Simulation summary

r2SCAN gives BaZnOSe in P3m1 a V_zz at the Ba nucleus of 13.8 ×10²¹ V/m², an EFG asymmetry (Ba) of 0.00, a magnitude of e²qQ/h at the Ba site of 79.0 MHz, a highest-frequency Ba NQR line of 39.5 MHz, a V_zz at the Zn nucleus of -7.25 ×10²¹ V/m² and an EFG asymmetry (Zn) of 0.00.
r2SCAN+rVV10 predicts that Na2Cu(C5O5)2·6H2O in P-1 has a V_zz at the Na nucleus of 0.66 ×10²¹ V/m², an EFG asymmetry (Na) of 0.35, a magnitude of e²qQ/h at the Na site of 1.66 MHz, a highest-frequency Na NQR line of 0.848 MHz, a V_zz at the Cu nucleus of -15.3 ×10²¹ V/m² and an EFG asymmetry (Cu) of 0.10.
r2SCAN predicts that YNi5B2 in Immm has a V_zz at the Y nucleus of 2.20 ×10²¹ V/m², an EFG asymmetry (Y) of 0.12, a V_zz at the B nucleus of 0.47 ×10²¹ V/m², an EFG asymmetry (B) of 0.04, a magnitude of e²qQ/h at the B site of 0.462 MHz and a highest-frequency B NQR line of 0.231 MHz.
r2SCAN+rVV10 gives niobium oxytrifluoride in P4_2/mnm a V_zz at the Nb nucleus of -17.3 ×10²¹ V/m², an EFG asymmetry (Nb) of 0.11, a magnitude of e²qQ/h at the Nb site of 134 MHz, a highest-frequency Nb NQR line of 22.2 MHz, a V_zz at the O nucleus of 1.37 ×10²¹ V/m² and an EFG asymmetry (O) of 0.50.
r2SCAN predicts that La6Co13Sn in I4/mcm has a V_zz at the Sn nucleus of -1.02 ×10²¹ V/m² and an EFG asymmetry (Sn) of 0.00.
r2SCAN+U+rVV10 gives Tl2BaMnBr6 in P2_1/c a V_zz at the Tl nucleus of -4.94 ×10²¹ V/m², an EFG asymmetry (Tl) of 0.88, a V_zz at the Ba nucleus of 3.77 ×10²¹ V/m², an EFG asymmetry (Ba) of 0.64, a magnitude of e²qQ/h at the Ba site of 21.5 MHz and a highest-frequency Ba NQR line of 11.5 MHz.
r2SCAN+rVV10 gives C38H30Ge2O2Pt in P-1 a V_zz at the Ge nucleus of 3.79 ×10²¹ V/m², an EFG asymmetry (Ge) of 0.40, a magnitude of e²qQ/h at the Ge site of 18.0 MHz, a highest-frequency Ge NQR line of 2.96 MHz, a V_zz at the O nucleus of 3.57 ×10²¹ V/m² and an EFG asymmetry (O) of 0.26.
r2SCAN gives Rh5IrPd2 in I4/mmm a V_zz at the Pd nucleus of 1.78 ×10²¹ V/m², an EFG asymmetry (Pd) of 0.00, a magnitude of e²qQ/h at the Pd site of 28.3 MHz and a highest-frequency Pd NQR line of 8.50 MHz.
r2SCAN gives Sc3AgAl3Sn2 in P-62m a V_zz at the Sc nucleus of 0.54 ×10²¹ V/m², an EFG asymmetry (Sc) of 0.17, a magnitude of e²qQ/h at the Sc site of 2.85 MHz, a highest-frequency Sc NQR line of 0.609 MHz, a V_zz at the Ag nucleus of -4.29 ×10²¹ V/m² and an EFG asymmetry (Ag) of 0.00.
r2SCAN gives BaCuGaGe2 in I-4m2 a V_zz at the Ba nucleus of 3.76 ×10²¹ V/m², an EFG asymmetry (Ba) of 0.00, a magnitude of e²qQ/h at the Ba site of 21.4 MHz, a highest-frequency Ba NQR line of 10.7 MHz, a V_zz at the Cu nucleus of -1.68 ×10²¹ V/m² and an EFG asymmetry (Cu) of 0.00.
r2SCAN+rVV10 predicts that Ag3At2Cl in Imm2 has a V_zz at the At nucleus of -29.8 ×10²¹ V/m², an EFG asymmetry (At) of 0.06, a V_zz at the Cl nucleus of -4.30 ×10²¹ V/m², an EFG asymmetry (Cl) of 0.16, a magnitude of e²qQ/h at the Cl site of 8.50 MHz and a highest-frequency Cl NQR line of 4.27 MHz.
r2SCAN gives CaAg2InS4 in I-42m a V_zz at the In nucleus of -3.89 ×10²¹ V/m², an EFG asymmetry (In) of 0.00, a magnitude of e²qQ/h at the In site of 72.7 MHz, a highest-frequency In NQR line of 12.1 MHz, a V_zz at the S nucleus of -10.4 ×10²¹ V/m² and an EFG asymmetry (S) of 0.26.
r2SCAN predicts that YCoIrSi2 in I-4m2 has a V_zz at the Y nucleus of -3.32 ×10²¹ V/m², an EFG asymmetry (Y) of 0.00, a V_zz at the Co nucleus of -4.25 ×10²¹ V/m², an EFG asymmetry (Co) of 0.00, a magnitude of e²qQ/h at the Co site of 43.1 MHz and a highest-frequency Co NQR line of 9.25 MHz.
r2SCAN+rVV10 predicts that La3PTe2 in C2/c has a V_zz at the P nucleus of -0.97 ×10²¹ V/m² and an EFG asymmetry (P) of 0.16.
r2SCAN+rVV10 predicts that C8H3NOS2 in P2_1/c has a V_zz at the O nucleus of -12.7 ×10²¹ V/m², an EFG asymmetry (O) of 0.17, a magnitude of e²qQ/h at the O site of 7.88 MHz, a highest-frequency O NQR line of 2.35 MHz, a V_zz at the N nucleus of -8.11 ×10²¹ V/m² and an EFG asymmetry (N) of 0.17.
r2SCAN gives Sc4PdTe in Pnma a V_zz at the Pd nucleus of -10.2 ×10²¹ V/m², an EFG asymmetry (Pd) of 0.88, a magnitude of e²qQ/h at the Pd site of 163 MHz, a highest-frequency Pd NQR line of 44.0 MHz, a V_zz at the Te nucleus of -8.46 ×10²¹ V/m² and an EFG asymmetry (Te) of 0.46.